Within PBEsol ΔSCF on r²SCAN+rVV10 geometries, a surface Co atom (bonded to 9 Co, and to C of the adsorbate; 0.1 Å above the adsorbate-free surface's top heavy atom; one of 3 alike) beside reacted GaEt3 (split into C4H10Ga (on Co) and C2H5 (on Co)) on bare Co(0001) (coverage 1.19 per nm²) (remark: its lab check passed, but had no case like this; other products may be lower; about the mean of a spin-split line) is found to have a Co 2p3/2 core-level shift with respect to the substrate line of -0.13 eV.